DFT results

sapphire (Al2O3), Mg(Al)-Ge(Al) pair, charge +1, spin 1/2, about C1 symmetry, nucleus: O with 4 Al at 1.87 to 2.03 Å, 2.56 Å from the atom with the most spin by HSE06 (remark: HSE06, which gave the structure, may spread the hole too far) → smallest-magnitude principal value of the ¹⁷O hyperfine tensor 6.89 MHz, principal component of A(¹⁷O) with the second-largest magnitude 6.96 MHz, ¹⁷O principal hyperfine coupling constant (largest in magnitude) -53.8 MHz, core correction A_1c to the ¹⁷O Fermi-contact hyperfine coupling 16.8 MHz